Pb2CGe in R3m, +0.75% uniaxial strain along [0001] | PBEsol | density of states within about 0.2 eV of the Fermi level: 0.270 states/eV per atom | mean Fermi velocity: 5.650 10⁵ m/s | energy relative to the unstrained cell: 0.349 meV/atom | uniaxial stress, positive in tension: 0.522 GPa
Cu4Co8Sn3Si in R-3m, at 4 GPa | r2SCAN (remark: doubtful) | volume: 12.1 Å³ per atom